DFT results

At the PBEsol level, 3-atom Fe cluster on a free-standing MoS2 monolayer with 1/16 of the top-layer S atoms removed (most stable cluster geometry obtained, surface reaction not included) (remark: the same calculation in r2SCAN+rVV10 missed its lab check; rests on an intact structure that is metastable against reacting with the surface; a cluster changed between flat and heaped in this method) shows a per-atom energy with the bulk metal as zero of 1.42 eV and a per-atom atomisation energy of the adsorbed cluster into gas-phase atoms, leaving the clean slab of 4.23 eV.
At the rev-vdW-DF2 level, a cluster of 6 Mg atoms on α-cristobalite SiO2(101) terminated by 2.4 OSi(CH3)3 and 2.4 OH groups per square nanometer (most stable cluster geometry obtained, surface reaction not included) (remark: the same calculation in r2SCAN+rVV10 missed its lab check; may include a change of the surface itself; an atom lies within the surface; rests on an intact structure that is metastable against reacting with the surface) shows a per-atom energy with the bulk metal as zero of 0.97 eV, a per-atom atomisation energy of the adsorbed cluster into gas-phase atoms, leaving the clean slab of 0.40 eV and an E_frag (3 + 3 atoms, fragments adsorbed) of 0.73 eV.
According to RPBE, Pd_6 cluster on TiN(111) with O at 100% of the next-layer N sites (most stable cluster geometry obtained, surface reaction not included) (remark: the same calculation in r2SCAN+rVV10 missed its lab check; the program warned about an electronic state; this method wrongly makes the bulk metal magnetic; an idealized termination) has a per-atom energy with the bulk metal as zero of 1.34 eV.
According to rev-vdW-DF2, Ru_6 cluster on 1L-MoTe2 (most stable cluster geometry obtained, surface reaction not included) (remark: the same calculation in r2SCAN+rVV10 missed its lab check; rests on an intact structure that is metastable against reacting with the surface; its magnetic state differs between methods) has a per-atom energy with the bulk metal as zero of 2.67 eV, a per-atom atomisation energy of the adsorbed cluster into gas-phase atoms, leaving the clean slab of 4.49 eV, an E_frag (4 + 2 atoms, fragments adsorbed) of 3.07 eV and an E_frag (3 + 3 atoms, fragments adsorbed) of 3.81 eV.
According to PBEsol, the Al_n cluster (n = 4) adsorbed on a 1T-phase SnS2 monolayer (most stable cluster geometry obtained, surface reaction not included) (remark: the same calculation in r2SCAN+rVV10 missed its lab check; rests on an intact structure that is metastable against reacting with the surface; the flat form isn't level) has a per-atom energy with the bulk metal as zero of 0.53 eV, a per-atom atomisation energy of the adsorbed cluster into gas-phase atoms, leaving the clean slab of 3.28 eV and an E_frag (2 + 2 atoms, fragments adsorbed) of 1.60 eV.
At the r2SCAN+rVV10 level, a 6-atom Co cluster on bare hexagonal La2O3(0001) (lowest form found, unreacted with the surface) (remark: this method missed its lab check; the reference is hcp Co, though this method puts fcc lower) shows a per-atom energy with the bulk metal as zero of 1.72 eV.
According to rev-vdW-DF2, Nb_5 on clean monoclinic HfO2(-111) (most stable cluster geometry obtained, surface reaction not included) (remark: the same calculation in r2SCAN+rVV10 missed its lab check) has a per-atom energy with the bulk metal as zero of 1.92 eV and an E_frag (3 + 2 atoms, fragments adsorbed) of 2.83 eV.
At the r2SCAN+rVV10 level, Co_6 on β-Si3N4(10-10) (4.5 NH2 nm⁻² and 4.5 NH nm⁻²) (most stable cluster geometry obtained, surface reaction not included) (remark: this method missed its lab check; an atom lies within the surface; the reference is hcp Co, though this method puts fcc lower) shows a per-atom energy with the bulk metal as zero of 1.98 eV.